- A-site-ordered perovskite calcium copper titanate, under biaxial strain of +0.75% in the (001) plane: SevenNet-0 (machine-learned potential) ΔE vs. the undeformed cell 1.353 meV per atom, ⟨σ∥⟩ (tension positive) 2.763 GPa
- TiSn2S3Se3 (P3m1), -2.25% biaxial strain in the (0001) plane, other dimensions held: PBE+D3(BJ) ΔE vs. the undeformed cell 11.71 meV per atom, ⟨σ∥⟩ (tension positive) -3.624 GPa
- cubic perovskite SrNbO3 (Pm-3m, cubic), under biaxial strain of -1.5% in the (001) plane: MACE-MPA-0 (machine-learned potential) ΔE vs. the undeformed cell 7.633 meV per atom, ⟨σ∥⟩ (tension positive) -6.276 GPa
- Mo4GaTe8 (F-43m, cubic), under biaxial strain of +2% in the (001) plane: PET-OMat-S (machine-learned potential) ΔE vs. the undeformed cell 6.987 meV per atom, ⟨σ∥⟩ (tension positive) 2.107 GPa